With HSE, we obtain for the Si-on-Si₀.₇₅Ge₀.₂₅(001) heterojunction with C incorporated on an interfacial Ge or Si lattice site (at a coverage of 1.66 × 10¹⁴ atoms cm⁻²) (remark: the alloy is an ordered stand-in) a segregation energy (from the interior of Si0.75Ge0.25) of -0.08 eV, a segregation energy (from the interior of Si) of -0.04 eV, a partition energy (inside Si less inside Si0.75Ge0.25) of -0.04 eV and a shift of the band offsets (Si less Si0.75Ge0.25) of 0.00 eV.
With r2SCAN+rVV10 with HSE06 band edges, we obtain for the hexagonal MnBi (101̄0)/orthorhombic Sr₃SiO (100) contact (remark: this method failed a lab check: a barrier's change between two metals on one substrate) an electron barrier of 0.81 eV and a hole barrier of -0.13 eV.
Calculations on monoclinic V₂O₅ (001) with an orthorhombic Co₂Si (001) overlayer with r2SCAN+rVV10 yield a shortest distance across of 1.69 Å and an interface dipole of -2.56 eV.
With r2SCAN+rVV10, we obtain for cubic AlAs (110) with an orthorhombic WP₂ (111) overlayer (remark: this method failed a lab check: work of separation) a work of separation of 1.26 J/m².
With r2SCAN+rVV10, we obtain for the Os (0001)/YPO₄ (100) (zircon structure) interface a spacing of 2.18 Å.
Calculations on rhombohedral BiFeO₃ (112̄0) on top of cubic Mg₂GeO₄ (110) with r2SCAN+rVV10 with HSE06 band edges yield a valence offset (film less substrate) of 1.25 eV and a conduction offset (film less substrate) of -0.62 eV.
Calculations on tetragonal Bi₂O₂Se (103) with a tetragonal RbN₃ (112) overlayer with r2SCAN+rVV10 yield a work of separation of 0.45 J/m², a shortest distance across of 2.51 Å and an interface dipole of -0.77 eV.
With r2SCAN+rVV10, we obtain for InSe (0001) (P6̄m2) with an orthorhombic ScAlN₂ (010) [wurtzite (10-10)] overlayer a work of separation of 0.58 J/m², a shortest distance across of 3.09 Å and an interface dipole of -0.61 eV.
With r2SCAN+rVV10 with HSE06 band edges, we obtain for cubic BP (110) on top of tetragonal MgF₂ (110) a valence offset (film less substrate) of 6.05 eV and a conduction offset (film less substrate) of -1.63 eV.
With r2SCAN with HSE06 band edges, we obtain for ZrSi2 on CdSe(0001) (remark: this method failed a lab check: a barrier's change between two contacts on one III–V crystal; this method failed a lab check: a barrier's change between two nitrides or other such compounds on Si or Ge) an electron barrier of -0.40 eV and a hole barrier of 1.81 eV.
Calculations on rhombohedral Sr₂NI (101̄4) on top of tetragonal Ba₄As₂O (101) with r2SCAN+rVV10 with HSE06 band edges yield a valence offset (film less substrate) of -0.92 eV and a conduction offset (film less substrate) of 0.75 eV.
Calculations on a HfSSe/MoSe₂ van der Waals heterostructure with r2SCAN+rVV10 with HSE06 band edges (remark: this method failed a lab check: barrier for holes) yield a hole barrier from the lower sheet into the upper of 0.555 eV.
Calculations on cubic Ge (100) on top of tetragonal ZnSnAs₂ (100), fit 3 with r2SCAN+rVV10 with HSE06 band edges (remark: this method missed its lab check) yield a valence offset (film less substrate) of 0.19 eV and a conduction offset (film less substrate) of 0.22 eV.
Calculations on the crystalline Ir₃Zr/a-ZrO₂ interface, with 7 O/nm² at the interface with r2SCAN with HSE06 band edges (remark: a learned potential made the glass; doubtful) yield a hole barrier of 3.066 eV.
Calculations on the largely disordered CaCd/a-HfO₂ interface, with 7 O/nm² at the interface with r²SCAN (remark: a learned potential made the glass; this method failed its lab check) yield an effective work function of 3.688 eV.
Calculations on the CoGa₃/Ge (100) interface with r²SCAN yield an interface energy of 0.82 J/m².